Compound & Space group & Case & Method & Remark & Formation energy [eV] \\
\hline
auricupride (Cu$_{3}$Au) & - & neutral Au monovacancy, 32-atom simulation cell, Au-rich chemical potentials & PBEsol & doubtful & 1.65 \\
monoclinic ordered In$_{2.5}$Al$_{0.5}$NSb$_{2}$ & Pm & neutral Cu interstitial, relative to the pure elements, supercell of 24 atoms & r2SCAN & - & 0.74 \\